Computed values

compound  symmetry  system  theory  remark  result
LaSiAl3  I4mm  on the lattice of LaGaAl3  DFT-r2SCAN  -  D(E) averaged from about 0.2 eV below to about 0.2 eV above EF 0.397 states/eV per atom; polarization-averaged intraband plasma energy 4.673 eV; bare in-plane plasma frequency ωp,ab 4.370 eV; ωp ∥ c 5.226 eV; ρ × λ (directional average) 16.02 10⁻¹⁶ Ω m²; bulk resistivity × MFP, basal plane 18.51 10⁻¹⁶ Ω m²
tetragonal AlWMo₂  P4/mmm  on the lattice of Ti2WAl  MS-PBEl  -  D(E) averaged from about 0.2 eV below to about 0.2 eV above EF 1.260 states/eV per atom; average electron speed at the Fermi level 2.536 10⁵ m/s
Ni3In2Te2  R-3m  -  AM05  -  D(E) averaged from about 0.2 eV below to about 0.2 eV above EF 0.526 states/eV per atom
tetragonal InZnBa₄  P4/mmm  -  optB88-vdW  doubtful  D(E) averaged from about 0.2 eV below to about 0.2 eV above EF 0.794 states/eV per atom